{"compound": "Pb (111)/single-layer MoSSe (S side down) junction", "method": "r2SCAN+rVV10", "unrelaxed W_sep [J/m2]": 0.460, "interfacial spacing [Å]": 3.20, "work function Φ of the contact [eV]": 3.88, "vacuum level change (sheet-covered minus bare surface) [eV]": 0.0778}
{"compound": "film of P42/mnm SnO2 (101) on P42/mnm TiO2 (101), fit 3", "method": "r2SCAN+rVV10", "W_sep [J/m2]": 3.31, "minimum interfacial distance [Å]": 1.97, "interface dipole potential [eV]": 0.727}
{"compound": "F-43m BN(110) on Pna21 CdP2(100)", "method": "r2SCAN+rVV10", "W_sep [J/m2]": 0.417, "minimum interfacial distance [Å]": 2.31, "interface dipole potential [eV]": 0.330}
{"compound": "film of R32 Ni3Se2 (01-12) on P6/mmm TaB2 (10-11), fit 2", "method": "r2SCAN+rVV10", "W_sep [J/m2]": 1.63, "minimum interfacial distance [Å]": 1.94, "CPD [eV]": 0.406}
{"compound": "Im-3m Nb(110) on Pnma SrZrO3(010), fit 2", "method": "r2SCAN+rVV10", "minimum interfacial distance [Å]": 2.04, "interface dipole potential [eV]": 1.92}
{"compound": "film of Fm-3m Ir (100) on I4/mcm KN3 (001)", "method": "r2SCAN+rVV10", "remark": "this method failed a lab check: work of separation", "W_sep [J/m2]": 1.34}
{"compound": "Hf2Si on SiGe(001)", "method": "r2SCAN", "interfacial energy [J/m2]": 1.13}
{"compound": "P63mc MgTe (11-20) with a P4mm PbTiO3 (100) overlayer", "method": "r2SCAN+rVV10 with HSE06 band edges", "band offset VBM(PbTiO3) − VBM(MgTe) [eV]": -1.94, "band offset CBM(PbTiO3) − CBM(MgTe) [eV]": -2.20}
{"compound": "film of Y on Cd2SeTe (110)", "method": "r2SCAN with HSE06 band edges", "remark": "this method failed a lab check: a barrier's change between two contacts on one III–V crystal; this method failed a lab check: a barrier's change between two nitrides or other such compounds on Si or Ge", "φBn [eV]": -0.398, "φBp [eV]": 1.49}
{"compound": "vertical CdBr2/WTeS heterostructure of monolayers", "method": "r2SCAN+rVV10 with HSE06 band edges", "remark": "this method failed a lab check: barrier for holes", "band offset VBM(WTeS) − VBM(CdBr2) [eV]": 1.86}
{"compound": "Fm-3m LaS(100) on Fd-3m YPt2(100)", "method": "r2SCAN+rVV10", "W_sep [J/m2]": 1.84, "minimum interfacial distance [Å]": 2.42, "CPD [eV]": -2.44}
{"compound": "SrO-terminated SrTiO3 (001)/Pd (001) interface", "method": "r2SCAN+rVV10", "interfacial separation [Å]": 2.38}
{"compound": "vertical PtTe2/GeSe heterostructure of monolayers", "method": "HSE06 with r2SCAN's spin-orbit shift", "calculated band gap Eg of GeSe [eV]": 1.82, "calculated band gap Eg of PtTe2 [eV]": 0.646}
{"compound": "FeCo4Ni7", "space_group": "P-1", "method": "r2SCAN", "ΔHf [eV per atom]": -0.03}
{"compound": "P-6m2 NbN(10-11) on R-3m Ba3V2O8(01-12)", "method": "r2SCAN+rVV10", "remark": "this method failed a lab check: work of separation", "W_sep [J/m2]": 1.49}
{"compound": "film of I41/amd Sn (110) on Pm-3m LuMg (110), fit 2", "method": "r2SCAN+rVV10", "W_sep [J/m2]": 2.21, "minimum interfacial distance [Å]": 2.92, "CPD [eV]": 0.649}
{"compound": "Pnnm RuP2(001) on P21 HfZrO4(102) [ferroelectric hafnia (210)], fit 3", "method": "r2SCAN+rVV10 with HSE06 band edges", "band offset VBM(RuP2) − VBM(HfZrO4) [eV]": 3.71, "band offset CBM(RuP2) − CBM(HfZrO4) [eV]": -0.962}
{"compound": "Fm-3m Pb(111) on Fm-3m Cu(100), fit 2", "method": "r2SCAN+rVV10", "W_sep [J/m2]": 1.90, "minimum interfacial distance [Å]": 2.68, "CPD [eV]": -0.860}
{"compound": "vertical GeI2/HgI2 heterostructure of monolayers", "method": "r2SCAN+rVV10 with HSE06 band edges", "band offset CBM(GeI2) − CBM(HgI2) [eV]": 0.304}
{"compound": "Fm-3m SnTe (100) with an I-42d MgGeP2 (001) overlayer, fit 2", "method": "r2SCAN+rVV10 with HSE06 band edges", "band offset VBM(MgGeP2) − VBM(SnTe) [eV]": -0.788, "band offset CBM(MgGeP2) − CBM(SnTe) [eV]": 1.04}
{"compound": "film of R-3m CuCrO2 (1-102) on P42/mnm MgH2 (100)", "method": "r2SCAN+rVV10", "W_sep [J/m2]": 1.23, "minimum interfacial distance [Å]": 1.69, "interface dipole potential [eV]": -0.0161}
{"compound": "Au1 Ca1 In1", "space_group": "Pnma, orthorhombic", "method": "r2SCAN", "ΔHf [eV per atom]": -0.77}
{"compound": "film of I4/mmm TaNi2 (110) on I4/mmm Pt2Si (112)", "method": "r2SCAN+rVV10", "W_sep [J/m2]": 3.87, "minimum interfacial distance [Å]": 2.42, "CPD [eV]": -0.534}
{"compound": "film of R-3m KDyS2 (0001) on Pnma TaVO5 (010)", "method": "r2SCAN+rVV10", "W_sep [J/m2]": 0.514, "minimum interfacial distance [Å]": 2.66, "interface dipole potential [eV]": -4.17}